Computed values

α-cristobalite SiO2(101) surface with 4.9 single silanol groups per nm², band of the O-H stretch of OH bonded to Y (one mode per cell) at the reacting site before the step Y-O-H* + HfCl4 → Y-O-HfCl3* + HCl (earlier: YCp3 binds at O-H and loses Cp as CpH, then H2O replaces the grafted group's Cp with OH, releasing CpH (twice)), 1.6 nm² per periodic cell
functional: GGA-PBEsol
remark: not checked against measurements; one OH had gained or lost an atom beforehand, which the equation doesn't show; rough, from few k-points
IR intensity per cell summed over both in-plane directions: 7.8 km/mol

Ge(100)-(2×1)-H phase with all dimers doubly occupied as H–Ge–Ge–H, band of the N-C stretch of CH2 bonded to C and N (mixed with the N-C stretch of CH3 bonded to N; the lower in wavenumber of 2 such; one mode per cell) at the reacting site after the step Ge-H* + Hf(NEtMe)4 → Ge-Hf(NEtMe)3* + HNEtMe, 1.3 nm² per periodic cell
functional: rev-vdW-DF2
remark: not checked against measurements; the product may have lower forms
infrared intensity I⊥ (per cell, field perpendicular to the surface plane): 11 km/mol

Si(100)-(2×1)-H phase with all dimers doubly occupied as H–Si–Si–H, band of the symmetric C-H stretch of CH3 bonded to O (one mode per cell) at the reacting site after the step Si-H* + Hf(MeCp)2Me(OMe) → Si-Hf(MeCp)2(OMe)* + CH4, 1.2 nm² per periodic cell
functional: GGA-PBEsol
remark: not checked against measurements; the product may have lower forms
infrared intensity I⊥ (per cell, field perpendicular to the surface plane): 10 km/mol

amorphous InGaZnO4 surface model (OH coverage = 6.9 nm⁻²), band of the Mo-O stretch of O bonded to Ga and Mo (the higher in wavenumber of 2 such; one mode per cell) at the reacting site after the step O-MoO2Cl* + H2O → O-MoO2(OH)* + HCl (earlier: MoO2Cl2 binds at O-H and loses Cl as HCl), 1.2 nm² per periodic cell
functional: rev-vdW-DF2
remark: not checked against measurements; one small patch, and a learned potential made the glass; the product may have lower forms
infrared intensity I⊥ (per cell, field perpendicular to the surface plane): 81 km/mol